C₁₄H₁₈CuMo₄N₁₀O₁₃ (P1̄) by HSE => computed smallest direct band-gap energy E_g,dir 3.19 eV
SrMnCl₆ (C2/c) by HSE => computed smallest direct band-gap energy E_g,dir 1.94 eV
Cs₂Hg₃S₄ (Ibam) by HSE => computed smallest direct band-gap energy E_g,dir 2.90 eV, computed E_g (with SOC) 2.89 eV, computed minimum vertical band gap in the presence of SOC 2.89 eV; vs measured: band gap = 2.81 eV (direct)
LiZnAlF6 (P-31c) by HSE => computed smallest direct band-gap energy E_g,dir 8.45 eV, computed E_g (with SOC) 8.43 eV